- ScAgGa in P-6m2: HSE formation energy per atom -0.48 eV atom⁻¹
- BaHfSe3 in P-1: optPBE-vdW (remark: doubtful: the gap is so narrow that the bands may be inverted) CBM effective mass 0.22 m_e
- potassium dichloroargentate (KAgCl2) in P-4m2: PET-MAD-S 1.6 (machine-learned potential) (remark: doubtful) volume 26.7 A^3/atom
- Sc2O2ClBr in P4mm: SOGGA volume 17.1 A^3/atom
- Mg4NbBiN6 in Cm: r²SCAN volume 13.8 A^3/atom
- WIr2Cu in I4/mmm: r2SCAN+SOC DOS near EF (about ±0.2 eV) 0.422 states/eV per atom, average band velocity magnitude at EF 5.839 10⁵ m/s
- Al2S2BrI in Pmm2: r2SCAN+D3(BJ) (remark: without LO-TO splitting) top zone-centre optical mode 407 cm^-1
- KLiSnS2 in C2/m: HSE formation energy per atom -1.03 eV atom⁻¹
- TaNiSb in P6_3/mmc: LDA volume 15.5 A^3/atom
- Pb3SnTe4 in P4/mmm: GGA-PBEsol volume 32.9 A^3/atom
- Sc2TlO4F in C2/m: r²SCAN formation energy per atom -2.78 eV atom⁻¹
- titanium monosulfide (TiS) in I4_1md: CHGNet 0.3.0 (machine-learned potential) lowest optical-branch frequency at the BZ center (negative for an imaginary mode) 107.6 cm^-1
- B20 NiSi in P213, -3% biaxial strain in the (001) plane: SCAN+rVV10 DOS near EF (about ±0.2 eV) 0.258 states/eV per atom, total energy per atom referenced to zero strain 11.85 meV atom⁻¹, avg. in-plane stress (+ = tension) -5.543 GPa
- ordered Mg0.75Zn0.25O in Pm-3m, -4.5% strain applied along the [111] axis: WC volume 9.3 A^3/atom
- HfZrSnSe5Te in Cm: r2SCAN+D3(BJ) ρ_calc 6.173 g/cm³, mean nearest-neighbour (NN) spacing 2.675 Å, unit-cell parameter a 14.48 Å, lattice parameter b 3.831 Å, c-axis lattice parameter 9.166 Å, interaxial angle β in the conventional cell 105.4 deg
- SrMgCu2Zn2 in P-3m1: HSE DOS near EF (about ±0.2 eV) 0.374 states/eV per atom
- Y6In3PN2 in C2/m: r2SCAN+SOC formation energy per atom -1.18 eV atom⁻¹
- Ti2CoAl3 in P4/mmm: WC DOS near EF (about ±0.2 eV) 0.785 states/eV per atom
- PbSi4C5 in I-4m2: r²SCAN volume 11.7 A^3/atom
- titanium orthosilicate (TiSiO4) in Cmmm: r2SCAN+rVV10 formation energy per atom -3.13 eV atom⁻¹
- GeIBr2 in C2/m, pressurized to 6 GPa: r2SCAN+D3(BJ) lowest optical-branch frequency at the BZ center (negative for an imaginary mode) 40.15 cm^-1
- barium yttrium oxide (BaY2O4) in Fd-3m: HISS+SOC computed bandgap 5.56 eV
- magnesium peroxide (MgO2) in Pa-3, (001) plane strained biaxially by -1%: GGA-PBEsol total (electronic + ionic) dielectric constant 6.4
- BSi2As in I-42d: GW (G0W0 from HSE06) computed Eg (direct) 0.764 eV